compound & space group & case & functional & remark & result \\
\hline
A15 Nb3Al & Pm-3n & - & r2SCAN & - & modulus of elasticity in shear 32 GPa; Young's modulus (Y) 90 GPa \\
tetragonal In4SbTe3 & I4/mmm, no. 139 & - & r2SCAN+rVV10 & - & Wulff shape elongation 1.02; Wulff shape flatness 1; weighted surface energy of the Wulff shape 0.421 J m-2; formation energy E_f of 5 nm NPs -0.229 eV/atom \\
monoclinic ordered Cd0.875Zn0.125In2Br4 (10-1) & C2/m, no. 12 & - & r2SCAN & - & ionization potential 5.60 eV \\
monoclinic Sc2Rb2B2TeO10 & P2_1/c, no. 14 & - & r2SCAN & - & net magnetization 0.00 Bohr magnetons per atom \\
monoclinic BiY3Se2 & C2/m, no. 12 & - & r2SCAN & - & E_form -1.69 eV/atom \\
triclinic Mo6TiFe2Rb2O24 & P-1, no. 2 & - & r2SCAN+U & - & volume per atom 16.4 Å³ per atom \\
monoclinic Ti6Ba4Si4O25 & C2/m, no. 12 & - & r2SCAN+U & - & net magnetization 0.05 Bohr magnetons per atom \\
ruarsite (RuAsS) & P2_1/c, no. 14 & - & derived from a search for surface states (r2SCAN) & may differ on a face or cut of like energy & semilocal E_g(surface)/E_g(bulk) 38 % \\
Ca2PdZn2 & Immm & - & r2SCAN+rVV10 & - & ρ_calc 4.91 g/cm3; formation energy with respect to competing phases 22 meV per atom; cohesive energy 2.91 eV/atom; total DOS at the Fermi energy 0.54 per eV per atom \\
orthorhombic AlZnON & Pmc2_1, no. 26 & - & r2SCANh & - & calculated min. direct gap 3.73 eV; ρ_calc 4.64 g/cm3; formation energy with respect to competing phases -10 meV per atom \\
orthorhombic V2BaO6 & Pnma, no. 62 & - & r2SCAN & - & volume per atom 13.7 Å³ per atom \\
monoclinic ordered CuAlSe1.5S0.5 & C2, no. 5 & Mn_Al & r2SCAN, against HSE06's band edges & - & acceptor level position above E_v 0.19 eV; depth of the deepest CTL from the closest band edge 0.19 eV; defect PL peak position 2.19 eV; classical carrier capture barrier ΔE_b 14.57 eV \\
tetragonal InPt12Mn3 & P4/mmm, no. 123 & - & r2SCAN & - & net magnetization 0.87 Bohr magnetons per atom \\
monoclinic TlAsSe3 & P2_1, no. 4 & - & r2SCAN+rVV10 & - & net magnetization 0.00 Bohr magnetons per atom \\
orthorhombic Ni3Fe5 (221) & Cmmm, no. 65 & - & RPBE & - & E_ads of CO (RPBE) -1.56 eV; E_ads of COOH (RPBE) -0.82 eV; DFT-RPBE adsorption energy of CO relative to that of COOH -0.74 eV \\
orthorhombic Ir2Y3Si3 & Cmcm, no. 63 & - & r2SCAN & - & volume per atom 19.0 Å³ per atom \\
tetragonal Zn3Ni4Mn (101) & I4/mmm, no. 139 & - & r2SCAN & on the MnNi2Zn side of (101), with the saddle 0.45 eV below the gas & r2SCAN H2S(g) dissociative chemisorption barrier 0.00 eV \\
orthorhombic IrGdGe & Pnma, no. 62 & - & r2SCAN+rVV10 & - & E_form -0.95 eV/atom \\
orthorhombic ordered Ba0.5Ca0.5TiO3 (010) & Amm2, no. 38 & - & r2SCAN & - & surface formation energy 1.04 J m-2 \\
Sr2ZnSi2O7 & P-421m & - & r2SCAN+U ΔSCF, scaled to measurement & - & est. first 4f-to-5d transition energy of Ce(III) in absorption 3.71 eV \\
monoclinic CuSbS3 & P2_1/c, no. 14 & - & HSE06 & - & calculated VBM–CBM gap 1.53 eV \\
triclinic SnCsTeSe2 & P-1, no. 2 & - & r2SCAN+rVV10 & - & ρ_calc 4.96 g/cm3; formation energy with respect to competing phases 32 meV per atom; cohesive energy 3.17 eV/atom \\
monoclinic ScBiO4 & P2/c, no. 13 & - & r2SCAN+rVV10 & - & modulus of elasticity in shear 68 GPa; Young's modulus (Y) 179 GPa \\
monoclinic InTe2 & C2/m, no. 12 & - & r2SCAN+rVV10 & - & net magnetization 0.00 Bohr magnetons per atom \\